1. OH-terminated amorphous SiO<sub>2</sub> (4.1 OH nm⁻²), gain peak (mostly the O-H stretch of hydrogen-bonded OH bonded to Si; the higher in wavenumber of 2 such) in the infrared difference spectrum (after less before, reacting groups only, field normal to the surface, 20 cm-1 line width) of the step O-H* + SiMe3(NEt2) → O-SiMe2(NEt2)* + CH4, cell area 1.5 nm²: r²SCAN+rVV10 (remark: such values missed their lab check in r2SCAN+rVV10; one small patch, and a learned potential made the glass; the product may have lower forms) vibrational frequency in the harmonic approximation 3471 1/cm